Simulation summary

Calculations on Ba2ScHO3 (space group I4mm) (at 600 K) with DFT-r2SCAN yield an ω at 50% κ_ph accumulation (100 nm grains) of 60 cm-1 and an ω at 90% κ_ph accumulation (100 nm grains) of 350 cm-1.
Calculations on MnGa2Se4 (space group I-42m) (at 600 K) with DFT-r2SCAN yield an ω at 50% κ_ph accumulation (100 nm grains) of 48 cm-1 and an ω at 90% κ_ph accumulation (100 nm grains) of 94 cm-1.
Calculations on strontium orthotellurate (space group P2₁/c, no. 14) (at 300 K) with DFT-r2SCAN yield an ω at 50% κ_ph accumulation (100 nm grains) of 62 cm-1 and an ω at 90% κ_ph accumulation (100 nm grains) of 176 cm-1.
With DFT-r2SCAN, we obtain for BaVO₂(AsO₄) (space group P2₁/c, no. 14) (at 600 K) an ω at 50% κ_ph accumulation (100 nm grains) of 46 cm-1 and an ω at 90% κ_ph accumulation (100 nm grains) of 317 cm-1.